{"compound": "monoclinic ordered ZrSe0.5S0.5", "space_group": "Pc, no. 7", "method": "GFN1-xTB (tight binding)", "transverse speed of sound in a polycrystal [km/s]": 2.312, "elastic Debye temperature [K]": 278.2}